{"formula": "BaGaBi", "sg": "P63mc", "xc": "r2SCAN+rVV10", "first-neighbor distance r(Ga–Bi) [angstrom]": 2.89, "first-neighbor distance r(Ba–Ga) [angstrom]": 3.30}